crystal & symmetry & case & functional & remark & result \\
\hline
orthorhombic Sn₂InLiO₆ & Pmm2, no. 25 & - & DFT-PBE & doubtful & hole mass (harmonic mean over directions) 4.665 m_e \\
PtCu & Pm-3m & - & DFT-PBE & - & formation energy -0.10 eV/atom \\
SiSe2 & P3121 & -1% biaxial strain in the (0001) plane & PET-OMat-S+D3(BJ) (machine-learned potential) & - & lowest optical phonon at the zone centre (negative if imaginary) 32.78 cm⁻¹ \\
V2TaTiC4 & P2/c & -0.75% biaxial strain in the (100) plane & DFT-r2SCAN & - & density of states within about 0.4 eV of the Fermi level 0.397 states/eV per atom; energy relative to the unstrained cell 2.273 meV/atom; mean in-plane stress, positive in tension -5.027 GPa \\
monoclinic NiCoO₂ & P2/m, no. 10 & - & DFT-r2SCAN & - & net magnetic moment 0.00 μB/atom \\
TiRuP & P-62m & at 2 GPa & DFT-PBE & - & density of states within about 0.2 eV of the Fermi level 0.741 states/eV per atom \\
rhombohedral SnNbC₂ & R3m, no. 160 & - & DFT-PBEsol & - & formation energy 0.55 eV/atom \\
MoTiSe3Te & - & sheet, on the lattice of ZrTiSe3Te & DFT-PBEsol & - & mean distance to the nearest neighbour 2.580 Å; height between the outermost atoms 3.279 Å; mean distance from the Mo site to its 6 nearest neighbours 2.638 Å \\
hexagonal Co₃Rh & P-6m2, no. 187 & at 20 GPa & r²SCAN+rVV10 & - & net magnetic moment 0.00 μB/atom \\
rhombohedral ordered In₀.₅Al₁.₅O₃ & R-3, no. 148 & in the unit cell of InGa₃O₆ & DFT-PBEsol & - & calculated band gap 2.96 eV \\
ordered Ge₀.₅Sn₀.₅Se₂ & - & ultrathin sheet, in the unit cell of ZrSnSe₄ & DFT-HSE06 & - & electron affinity 5.55 eV \\
anhydrite (calcium sulphate) & - & (001) biaxial strain, ε = -2.4% & DFT-PBEsol & - & hole mass (harmonic mean over directions) 3.150 m_e; energy relative to the unstrained cell 9.254 meV/atom; mean in-plane stress, positive in tension -4.704 GPa \\